Simulation summary

At the DFT (PBEsol) level, polar Pca2₁ HfO2 containing In on 6.25% of cation sites together with compensating O-site vacancies on 1.56% of O sites (σ = 0, one Hf30In2O63 SQS supercell, coherent polarization reversal with polar/spacer layer exchange) (remark: not checked against measurements; another path to the same state is lower) shows a ΔEsw (switching barrier) of 91.8 meV per formula unit.
At the DFT (PBEsol) level, polar orthorhombic (Pca21) Hf0.5Zr0.5O2 with La on 12.5% of the cation sites, Ge on 6.25% of the cation sites and compensating vacancies on 3.12% of the O sites (stress-free, one quasi-random Hf13Zr13La4Ge2O62 cell, uniform polarization reversal with oxygen crossing the cation planes, through Pbcm) (remark: not checked against measurements; includes an atom's hop to another site) shows a ΔEsw (switching barrier) of 180.3 meV per formula unit, an energy of the switched state referenced to the as-built state, dopants staying on the same sites of 28.4 meV per formula unit and a spontaneous polarization Ps (half the switched charge along c) of 75.7 μC/cm².